Simulation summary

Task: estimate the HSE06 on r²SCAN geometries result for an O atom (bonded to 3 Ga; 3.26 Å from the defect) at an O vacancy holding two H (charge +2; as one H on metal and a hydroxyl; the missing O was bonded to 2 Ga and 1 Zn; nearest metals Ga at 1.7 Å, Zn at 2.1 Å, Ga at 2.9 Å, Ga at 3.1 Å and Zn at 3.3 Å) in amorphous indium gallium zinc oxide with an atomic ratio of In:Ga:Zn = 1:2:1 (remark: such values missed their lab check; a learned potential made the glass; includes a lasting rearrangement of the glass).
Answer: ¹⁷O quadrupolar coupling constant C_Q 4.24 MHz

Q: What does LAK on r²SCAN geometries give for an O atom (bonded to 2 In and 2 Ga; 3.24 Å from the defect) at an O vacancy holding one H (charge -1; as H on metal; the missing O was bonded to 1 In, 2 Ga and 1 Zn; nearest metals Ga at 1.6 Å, Ga at 1.6 Å, Zn at 2.1 Å, In at 2.1 Å and In at 3.7 Å) in amorphous indium gallium zinc oxide with an atomic ratio of In:Ga:Zn = 2:1:1 (remark: such values missed their lab check; a learned potential made the glass; it may ionize in a larger cell; metals trap two of the electrons, and in HSE06 such forms are almost never as stable as charge +1; the sign means little, as η is near 1)?
A: The ¹⁷O quadrupolar coupling constant C_Q is -1.91 MHz.

Task: estimate the LAK on r²SCAN geometries result for an O atom (bonded to 3 In and 1 Ga; to 2 In and 1 Ga without the defect; 2.68 Å from the defect) at interstitial H (charge -1; as H on metal; nearest metals Ga at 1.5 Å, In at 2.3 Å, Ga at 3.2 Å, In at 3.3 Å and Ga at 3.3 Å) in amorphous In-Ga mixed oxide with a molar In-to-Ga ratio of 1:1 (remark: such values missed their lab check; a learned potential made the glass; usually not the lowest form at this charge).
Answer: ¹⁷O quadrupolar coupling constant C_Q -2.59 MHz

Q: What does HSE06 on r²SCAN geometries give for an O atom (bonded to 4 Zn; 2.76 Å from the defect) at an O vacancy with one H 4.0 Å away (charge -1; as H on metal; the missing O was bonded to 4 Zn; the metals nearest to the vacant site are In at 1.9 Å, Zn at 2.0 Å, Zn at 2.0 Å, Zn at 2.0 Å and In at 3.2 Å) in amorphous In-Zn mixed oxide with a molar In-to-Zn ratio of 1:5 (remark: such values missed their lab check; a learned potential made the glass; it may ionize in a larger cell; metals trap two of the electrons, and in HSE06 such forms are almost never as stable as charge +1)?
A: The ¹⁷O quadrupolar coupling constant C_Q is -2.19 MHz.

Task: estimate the HSE06 on r²SCAN geometries result for an O atom (bonded to 2 In, 1 Ga and 1 Zn; 2.77 Å from the defect) at an O vacancy (charge 0; the missing O was bonded to 2 In and 1 Zn; nearest metals Zn at 1.3 Å, In at 2.1 Å, In at 2.2 Å, Ga at 2.9 Å and Ga at 3.0 Å) in amorphous In-Ga-Zn oxide (In:Ga:Zn = 2:1:3) (remark: such values missed their lab check; a learned potential made the glass; the sign means little, as η is near 1).
Answer: ¹⁷O quadrupolar coupling constant C_Q 3.46 MHz

Task: estimate the LAK on r²SCAN geometries result for an O atom (bonded to 1 In and 2 Ga at 1.86 to 2.11 Å) in amorphous indium gallium zinc oxide with an atomic ratio of In:Ga:Zn = 2:3:1 (pristine, quenched model 7) (remark: such values missed their lab check; a learned potential made the glass).
Answer: ¹⁷O quadrupolar coupling constant C_Q 3.65 MHz

Task: estimate the HSE06 on r²SCAN geometries result for an O atom (bonded to 3 Ga; 3.50 Å from the defect) at interstitial H (charge +1; as a hydroxyl; nearest metals Ga at 2.5 Å, Ga at 2.6 Å, Ga at 3.1 Å, Ga at 3.4 Å and Ga at 3.5 Å) in amorphous Ga-Zn mixed oxide with a molar Ga-to-Zn ratio of 5:1 (remark: such values missed their lab check; a learned potential made the glass).
Answer: ¹⁷O quadrupolar coupling constant C_Q 5.13 MHz

Task: estimate the LAK on r²SCAN geometries result for an O atom (bonded to 4 In at 2.17 to 2.31 Å) in amorphous In-Ga mixed oxide with a molar In-to-Ga ratio of 3:1 (pristine, quenched model 6) (remark: such values missed their lab check; a learned potential made the glass).
Answer: ¹⁷O quadrupolar coupling constant C_Q -1.55 MHz

Q: What does r²SCAN give for an O atom (bonded to 2 In and 1 Zn; to 3 In and 1 Zn without the defect; 3.02 Å from the defect) at interstitial H (charge +1; as a hydroxyl; nearest metals Zn at 2.5 Å, Zn at 2.5 Å, Ga at 2.5 Å, In at 2.7 Å and In at 3.2 Å) in amorphous indium gallium zinc oxide with an atomic ratio of In:Ga:Zn = 2:1:2 (remark: such values missed their lab check; a learned potential made the glass)?
A: The ¹⁷O quadrupolar coupling constant C_Q is 5.23 MHz and the asymmetry parameter η of the electric field gradient tensor is 0.39.

Task: estimate the HSE06 on r²SCAN geometries result for an O atom (of a hydroxyl; neighbours Ga at 1.86 Å (which has 4 O), Zn at 1.97 Å (4 O); H at 1.018 Å; 1.02 Å from the defect) at interstitial H (charge +1; as a hydroxyl; nearest metals Ga at 2.2 Å, Zn at 2.3 Å, Zn at 2.3 Å, Zn at 2.7 Å and Zn at 2.8 Å) in amorphous In-Ga-Zn oxide (In:Ga:Zn = 1:3:6) (remark: such values missed their lab check; a learned potential made the glass; includes a lasting rearrangement of the glass).
Answer: ¹⁷O quadrupolar coupling constant C_Q 6.20 MHz and asymmetry parameter η of the electric field gradient tensor 0.06

Task: estimate the r²SCAN result for an O atom (bonded to 1 Ga and 2 Zn; 3.53 Å from the defect) at an O vacancy (charge +2; the missing O was bonded to 4 Zn; nearest metals Zn at 2.2 Å, Zn at 2.6 Å, Zn at 2.8 Å, Ga at 3.1 Å and Zn at 3.3 Å) in amorphous Ga-Zn mixed oxide with a molar Ga-to-Zn ratio of 1:2 (remark: such values missed their lab check; a learned potential made the glass; includes a lasting rearrangement of the glass).
Answer: ¹⁷O quadrupolar coupling constant C_Q 4.53 MHz and asymmetry parameter η of the electric field gradient tensor 0.87

Task: estimate the LAK on r²SCAN geometries result for an O atom (bonded to 2 In and 2 Zn at 1.96 to 2.30 Å) in amorphous In-Zn mixed oxide with a molar In-to-Zn ratio of 2:1 (pristine, quenched model 8) (remark: such values missed their lab check; a learned potential made the glass).
Answer: ¹⁷O quadrupolar coupling constant C_Q 1.76 MHz

Task: estimate the r²SCAN result for an O atom (bonded to 2 Ga and 1 Zn; 3.38 Å from the defect) at an O vacancy (charge +2; the missing O was bonded to 1 Ga and 3 Zn; nearest metals Ga at 2.1 Å, Zn at 2.2 Å, Zn at 2.3 Å, Zn at 2.4 Å and Zn at 3.7 Å) in amorphous Ga-Zn oxide (Ga:Zn = 1:1) (remark: such values missed their lab check; a learned potential made the glass).
Answer: ¹⁷O quadrupolar coupling constant C_Q 4.96 MHz and asymmetry parameter η of the electric field gradient tensor 0.49

Task: estimate the r²SCAN result for an O atom (bonded to 2 In, 1 Ga and 1 Zn; 3.32 Å from the defect) at an O vacancy holding one H (charge -1; as H on metal; the missing O was bonded to 2 In and 2 Ga; nearest metals Ga at 1.6 Å, In at 2.1 Å, Ga at 2.2 Å, In at 2.8 Å and Zn at 3.4 Å) in amorphous In-Ga-Zn oxide (In:Ga:Zn = 3:2:1) (remark: such values missed their lab check; a learned potential made the glass; it may ionize in a larger cell; metals trap two of the electrons, and in HSE06 such forms are almost never as stable as charge +1).
Answer: ¹⁷O quadrupolar coupling constant C_Q -2.57 MHz and asymmetry parameter η of the electric field gradient tensor 0.89

Q: What does r²SCAN with semicore states give for an O atom (bonded to 2 In and 1 Ga at 1.89 to 2.17 Å) in amorphous In-Ga oxide (In:Ga = 1:2) (defect-free, quenched sample 6) (remark: such values missed their lab check; a learned potential made the glass)?
A: The ¹⁷O quadrupolar coupling constant C_Q is 5.18 MHz.

Task: estimate the r²SCAN result for an O atom (bonded to 3 In; 3.51 Å from the defect) at an O vacancy holding one H (charge -1; as H on metal; the missing O was bonded to 3 In; nearest metals In at 1.9 Å, In at 2.0 Å, In at 3.4 Å, In at 3.5 Å and Zn at 3.5 Å) in amorphous In-Zn oxide (In:Zn = 5:1) (remark: such values missed their lab check; a learned potential made the glass; it may ionize in a larger cell; metals trap two of the electrons, and in HSE06 such forms are almost never as stable as charge +1).
Answer: ¹⁷O quadrupolar coupling constant C_Q 2.96 MHz and asymmetry parameter η of the electric field gradient tensor 0.35

Task: estimate the LAK on r²SCAN geometries result for an O atom (bonded to 4 Zn; 3.87 Å from the defect) at an O vacancy holding two H (charge +2; as one H on metal and a hydroxyl; the missing O was bonded to 4 Zn; nearest metals Zn at 1.9 Å, Zn at 2.0 Å, Zn at 2.4 Å, Zn at 2.7 Å and Zn at 3.5 Å) in amorphous Ga-Zn mixed oxide with a molar Ga-to-Zn ratio of 1:5 (remark: such values missed their lab check; a learned potential made the glass).
Answer: ¹⁷O quadrupolar coupling constant C_Q -2.74 MHz

Q: What does HSE06 on r²SCAN geometries give for an O atom (neighbours Ga at 1.85 Å (which has 5 O), Zn at 1.89 Å (4 O), Ga at 1.97 Å (4 O); 2.52 Å from the defect) at an O vacancy holding one H (charge +1; as H on metal; the missing O was bonded to 2 Ga and 1 Zn; nearest metals Ga at 1.6 Å, Zn at 1.9 Å, Ga at 2.1 Å, Zn at 3.4 Å and Zn at 3.7 Å) in amorphous Ga-Zn mixed oxide with a molar Ga-to-Zn ratio of 2:1 (remark: such values missed their lab check; a learned potential made the glass)?
A: The ¹⁷O quadrupolar coupling constant C_Q is 5.06 MHz and the asymmetry parameter η of the electric field gradient tensor is 0.57.

Task: estimate the r²SCAN with semicore states result for an O atom (bonded to 3 Ga at 1.84 to 2.08 Å) (the lower in coupling of 2 such) in amorphous In-Ga mixed oxide with a molar In-to-Ga ratio of 1:5 (pristine, quenched model 8) (remark: such values missed their lab check; a learned potential made the glass).
Answer: ¹⁷O quadrupolar coupling constant C_Q 4.66 MHz

Task: estimate the r²SCAN with semicore states result for an O atom (bonded to 3 Ga at 1.83 to 1.91 Å) (the 2nd highest in coupling of 5 such) in amorphous Ga₂O₃ (a-Ga₂O₃) (pristine, quenched model 5) (remark: such values missed their lab check; a learned potential made the glass).
Answer: ¹⁷O quadrupolar coupling constant C_Q 6.22 MHz

Task: estimate the r²SCAN with semicore states result for an O atom (bonded to 1 In, 2 Ga and 1 Zn at 1.84 to 2.34 Å) in amorphous indium gallium zinc oxide with an atomic ratio of In:Ga:Zn = 1:4:1 (pristine, quenched model 5) (remark: such values missed their lab check; a learned potential made the glass).
Answer: ¹⁷O quadrupolar coupling constant C_Q -2.57 MHz

Task: estimate the r²SCAN with semicore states result for an O atom (bonded to 2 In and 1 Zn at 1.93 to 2.12 Å) in amorphous In-Zn mixed oxide with a molar In-to-Zn ratio of 1:3 (pristine, quenched model 5) (remark: such values missed their lab check; a learned potential made the glass).
Answer: ¹⁷O quadrupolar coupling constant C_Q 4.66 MHz

Q: What does HSE06 on r²SCAN geometries give for an O atom (neighbours In at 2.09 Å (which has 6 O), In at 2.12 Å (3 O), In at 2.17 Å (6 O); 3.52 Å from the defect) at an O vacancy with one H 2.7 Å away (charge -1; as H on metal; the missing O was bonded to 2 In and 2 Zn; the metals nearest to the vacant site are In at 1.7 Å, Zn at 1.9 Å, In at 2.0 Å, Zn at 2.7 Å and Ga at 3.6 Å) in amorphous indium gallium zinc oxide with an atomic ratio of In:Ga:Zn = 5:1:6 (remark: such values missed their lab check; a learned potential made the glass; it may ionize in a larger cell; metals trap two of the electrons, and in HSE06 such forms are almost never as stable as charge +1)?
A: The ¹⁷O quadrupolar coupling constant C_Q is 4.67 MHz and the asymmetry parameter η of the electric field gradient tensor is 0.24.

Task: estimate the r²SCAN with semicore states result for an O atom (bonded to 2 Ga and 1 Zn at 1.83 to 1.92 Å) (the higher in coupling of 2 such) in amorphous indium gallium zinc oxide with an atomic ratio of In:Ga:Zn = 1:3:2 (pristine, quenched model 8) (remark: such values missed their lab check; a learned potential made the glass).
Answer: ¹⁷O quadrupolar coupling constant C_Q 5.99 MHz

Task: estimate the HSE06 on r²SCAN geometries result for an O atom (bonded to 4 Zn; 3.94 Å from the defect) at interstitial H (charge +1; as a hydroxyl; nearest metals Zn at 2.4 Å, Zn at 2.4 Å, Zn at 2.5 Å, Zn at 2.6 Å and In at 2.8 Å) in amorphous In-Zn mixed oxide with a molar In-to-Zn ratio of 1:2 (remark: such values missed their lab check; a learned potential made the glass).
Answer: ¹⁷O quadrupolar coupling constant C_Q -1.89 MHz

Task: estimate the LAK on r²SCAN geometries result for an O atom (bonded to 1 In, 1 Ga and 1 Zn; 3.99 Å from the defect) at an O vacancy with one H 4.1 Å away (charge -1; as H on metal; the missing O was bonded to 2 Ga and 1 Zn; the metals nearest to the vacant site are In at 2.0 Å, In at 2.1 Å, In at 2.4 Å, Ga at 2.8 Å and Ga at 3.5 Å) in amorphous InGaZnO4 (remark: such values missed their lab check; a learned potential made the glass; it may ionize in a larger cell; metals trap two of the electrons, and in HSE06 such forms are almost never as stable as charge +1).
Answer: ¹⁷O quadrupolar coupling constant C_Q 4.49 MHz

Task: estimate the HSE06 on r²SCAN geometries result for an O atom (bonded to 3 In and 1 Zn; 2.90 Å from the defect) at an O vacancy with one H 4.0 Å away (charge -1; as H on metal; the missing O was bonded to 2 In and 2 Zn; the metals nearest to the vacant site are Ga at 1.6 Å, In at 1.6 Å, Zn at 2.1 Å, Ga at 3.2 Å and Zn at 3.4 Å) in amorphous indium gallium zinc oxide with an atomic ratio of In:Ga:Zn = 3:1:1 (remark: such values missed their lab check; a learned potential made the glass; it may ionize in a larger cell; metals trap two of the electrons, and in HSE06 such forms are almost never as stable as charge +1).
Answer: ¹⁷O quadrupolar coupling constant C_Q -2.52 MHz